First-principles data

When tetragonal NaCa$_{2}$PO in P4/mmm, no. 123 is calculated with r²SCAN+D3(BJ), the hole effective mass (harmonic mean over directions) is 0.274 mₑ.
We ran DFT (LDA) on monoclinic Mg$_{2}$MnI$_{6}$ in C2/m, no. 12 and found that its mean atomic volume is 32.3 Å³/atom.
When monoclinic Sr$_{4}$GeTeI$_{2}$ in P2/m, no. 10 is calculated with r²SCAN-L, the mean atomic volume is 38.4 Å³/atom.
When trigonal Rh$_{3}$P$_{3}$I$_{5}$F in P31m, no. 157 is calculated with rVV10, the lowest optical phonon frequency at Γ (imaginary shown as negative) is 41.01 cm^-1.